Computed values

Within PET-OMat-S (machine-learned potential), a neutral V_As center (site 3 of 4) in ordered In0.25Ga0.75As [Pm] (vs. pure elements, 32 atoms/cell) is found to have an E_f of 2.36 eV.
A neutral v_Ti center in InVTiC [P-3m1] (vs. pure elements, 32 atoms/cell) was studied in DFT-PBEsol, where its E_f equals 5.14 eV.